{"compound": "a-InGaZnO4", "system": "O atom (bonded to 2 Ga and 2 Zn; 3.23 Å from the defect) at interstitial H (charge -1; as a hydroxyl; nearest metals Zn at 2.4 Å, In at 2.6 Å, In at 2.6 Å, Zn at 2.8 Å and In at 3.2 Å)", "method": "DFT-r2SCAN", "remark": "such values missed their lab check; a learned potential made the glass; it may ionize in a larger cell; metals trap two of the electrons, and in HSE06 such forms are almost never as stable as charge +1; includes a lasting rearrangement of the glass", "¹⁷O quadrupole coupling C_Q (eQV_zz/h) [MHz]": -3.08, "quadrupole asymmetry parameter η": 0.71}
{"compound": "gas-phase dissociation As(vinyl) → As + C2H3", "method": "ωB97M-V//ωB97X-D3(BJ)", "remark": "not checked against measurements", "bond dissociation energy at 0 K [eV]": 2.88}
{"compound": "H-covered AlN(000-1)", "system": "reaction GaH(g) → GaH* (adsorption of a growth species), H on three top atoms in four, 1.00 nm² cell", "method": "r2SCAN+rVV10", "remark": "its k-points omit Γ, so the gap may be too wide", "computed gap of the thin slab with its surface states (before adsorption) [eV]": 3.59, "computed gap of the thin slab with its surface states (with the molecule adsorbed) [eV]": 2.18}
{"compound": "monoclinic Hf0.5Zr0.5O2 (P21/c) alloyed with Ti at 6.25% of the metal sites", "system": "film constrained in plane to the (111) net of the polar phase, biaxially strained by +1%, own lowest-energy orientation, alloy modeled by one Hf15Zr15Ti2O64 SQS", "method": "HSE06 on r2SCAN+rVV10 geometries", "remark": "not checked against measurements", "top of the occupied states relative to that of the polar orthorhombic Pca2_1 film, anion-aligned [eV]": -0.17, "ΔE_CBM vs polar Pca21 film (anion alignment) [eV]": 0.09}
{"compound": "Si(100)-(2×1):H with one H on each dimer atom", "system": "etch step (*Ge)(*Si)(*SiH)SiH + HCl(g) → (*Si)(*SiH)SiHCl + *GeH (HCl breaking the Si-Ge back bond; Ge in place of one of the site's Si neighbours), 1.18 nm^2 surface supercell", "method": "ωB97M-V//r2SCAN+rVV10", "remark": "not checked against measurements", "reactant adsorption energy before reaction (negative means binding) [eV]": -0.19, "reaction energy referenced to the separated reactants [eV]": -0.11}
{"compound": "CaIrSn2", "space_group": "Cmcm", "system": "r2SCAN structure, axes a < c < b", "method": "DFT-PBEsol", "G/A (ballistic) across (001) [×10¹⁵ S/m²]": 0.370, "G/A (ballistic) across (100) [×10¹⁵ S/m²]": 0.434, "G/A (ballistic) across (010) [×10¹⁵ S/m²]": 0.290, "G/A (ballistic) across (110) [×10¹⁵ S/m²]": 0.420, "G/A (ballistic) across (101) [×10¹⁵ S/m²]": 0.424, "G/A (ballistic) across (011) [×10¹⁵ S/m²]": 0.357}
{"compound": "α-Al2O3", "space_group": "R-3c", "system": "Se on O's site, net spin 0 μB at charge +6 and 1 μB at charge +5", "method": "HISS", "remark": "it has rearranged away from the named sites; an unsure charge correction; such values missed their lab check", "vertical PL energy, conduction band electron captured by the defect at q = +6 [eV]": 5.71, "vertical optical ionization energy, hole to the valence band, initial charge state +6 [eV]": 3.74}
{"compound": "gas-phase silylation reaction ZrCl4 + SiHCl3 → Zr(SiCl3)Cl3 + HCl", "method": "ωB97X-D3(BJ)", "first reactant's reacting Zr–Cl bond length [Å]": 2.31, "Mayer bond order of the first reactant's reacting zirconium–chlorine bond": 1.12, "Hirshfeld charge q_Zr in reactant 1 [e]": 0.63, "d(H–Si) of the reacting bond in the second reactant [Å]": 1.47, "H–Si Mayer bond order in the second reactant (reacting bond)": 0.94}
{"compound": "an isolated pair of neutral Rh and Te atoms", "system": "lowest electronic state found, relative to the separate atoms", "method": "scalar-relativistic ωB97M-V", "remark": "not checked against measurements", "interatomic potential energy U(r) at r = 1.4 Å [eV]": 44.00, "interatomic potential energy U(r) at r = 1.5 Å [eV]": 27.15, "interatomic potential energy U(r) at r = 1.6 Å [eV]": 16.10, "interatomic potential energy U(r) at r = 1.8 Å [eV]": 4.310, "interatomic potential energy U(r) at r = 2 Å [eV]": -0.535, "interatomic potential energy U(r) at r = 2.2 Å [eV]": -2.320}
{"compound": "rhodium monosilicide", "space_group": "Pnma, no. 62", "system": "(201) surface, outer planes as cut: Si/Si/Rh/RhSi at depths of 0.0/0.4/0.7/1.0 Å, axes: 5.6 × 3.1 × 6.4 Å", "method": "rev-vdW-DF2", "remark": "not checked against measurements", "surface energy (at mid-range chemical potentials) [J/m²]": 2.45, "surface energy (Si-poor limit) [J/m²]": 2.64, "surface energy (Si-rich limit) [J/m²]": 2.26}
{"compound": "[Ce(C3H2O4)(OH)(H2O)6](aq)", "system": "dodecahedral, doublet, ligand bound by 1 carboxyl O; ligand, in any protonation state: malonate", "method": "ωB97M-V/SMD//B3LYP-D4 with no outer waters", "E_HOMO [eV]": -8.368, "LUMO level (possibly a diffuse orbital) [eV]": 0.395, "solvation energy ΔE_solv in implicit solvent [kJ/mol]": -356.5, "dipole moment μ [D]": 24.87}
{"compound": "zinc-blende gallium monophosphide", "system": "H_i–Cd_Ga center, charge 0, C3v symmetry, local vibrational mode: the 2nd highest of 4, a bend or wag of H across its bond to P, 2-fold degenerate", "method": "PBEsol at r2SCAN's lattice", "harmonic frequency calculated in the 64-atom host supercell with one k-point [cm-1]": 455}